| Crystal | System | Theory | Remark | Isotropic ¹⁷O hyperfine coupling [MHz] | Principal ¹⁷O hyperfine value (smallest in size) [MHz] | Principal ¹⁷O hyperfine value (middle in size) [MHz] | Principal ¹⁷O hyperfine value (largest in size) [MHz] |
|---|---|---|---|---|---|---|---|
| a-InGaZnO₄ | O atom (neighbours Ga at 1.84 Å (which has 4 O), Zn at 1.87 Å (4 O), Zn at 1.94 Å (5 O); 2.57 Å from the defect) at interstitial H (charge 0; as H on metal; nearest metals Zn at 2.0 Å, Ga at 2.5 Å, Zn at 2.6 Å, Ga at 2.8 Å and Ga at 3.2 Å) | DFT-r2SCAN | a learned potential made the glass; the structure isn't a minimum in HSE06; this form is never the stable one in HSE06 | -16.5 | -6.9 | -7.0 | -35.7 |